r2SCAN0 gives monoclinic ordered Ca3As1.5P0.5 (No. 8) a calculated band gap of 2.35 eV. HSE06 predicts that monoclinic Ni3PdSn3 (No. 8) has a calculated band gap of 0.00 eV. r2SCAN gives trigonal Ca3Sc3Sn2TaO14 (No. 150) (at 12 GPa) a hole mass (harmonic mean over directions) of 1.691 m_e. HSE06 predicts that In2ScB2N5 (R3m) has a calculated smallest direct gap of 1.937 eV. rev-vdW-DF2 gives monoclinic Al2Te2S3 (No. 12) (constrained to the Ga2Te2S3 lattice) (remark: doubtful: two programs disagree under rev-vdW-DF2) a mean electron mass of 0.56 m_e. BEEF-vdW gives hexagonal YSeH (No. 187) an energy of formation of -1.43 eV/atom. OFR2 gives tetragonal LaFeCN (No. 129) a density of states within about 0.2 eV of the Fermi level of 0.391 states/eV per atom. MS1 gives orthorhombic PuSn2 (No. 65) a net moment of 0.00 μB/atom. PET-MAD-S 1.6 (machine-learned potential) predicts that monoclinic CsCdSbP2 (No. 12) has a bulk modulus of 28 GPa. HSEsol gives trigonal Sn3SeS3Te2 (No. 156) a density of states within about 0.2 eV of the Fermi level of 0.151 states/eV per atom. LDA gives tetragonal CaZn (No. 123) (remark: doubtful: it includes the strain energy of another functional's geometry) an energy of formation of -0.22 eV/atom. PBEsol predicts that monoclinic MgZn3Hg2Te6 (No. 5) has a volume of 30.9 Å³/atom. PBEsol predicts that NaSrSb (P63/mmc) has a volume of 30.9 Å³/atom. PBEsol gives monoclinic Y2LaScS6 (No. 12) an energy of formation of -2.08 eV/atom. BEEF-vdW predicts that tetragonal La4Ni8CuAgSb6 (No. 121) (remark: doubtful: it includes the strain energy of another functional's geometry) has an energy of formation of -0.62 eV/atom. r2SCAN predicts that rhombohedral ordered In0.5Al0.5Sb (No. 160) (under biaxial strain of +2% in the (0001) plane, other dimensions fixed) has a mean distance to the nearest neighbour of 2.745 Å, a shortest distance from Al to its first shell of neighbours of 2.688 Å and a longest distance from Al to its first shell of neighbours of 2.772 Å.